Simulation summary

Crystal & Case & Theory & Remark & log10 of the forward rate constant from the adsorbed state (s⁻¹) at 250 °C \\
\hline
amorphous TiO$_{2}$ surface with an OH density of 4.1 nm⁻² & reaction [C6H5N]H* + Ti(NMe2)4 → [C6H5N]Ti(NMe2)3* + HNMe2 (Ti(NMe2)4 = tetrakis(dimethylamido)titanium) at a full inhibitor layer of aniline (bound by aniline + OH* → C6H6N* + H2O; 2.7 per nm²), 1.46 nm² cell, gas at 10 Pa & transition-state theory on optB88-vdW//r²SCAN+rVV10 & not checked against measurements; one patch of a glass that a learned potential made; with estimated vibrations & -3.3 \\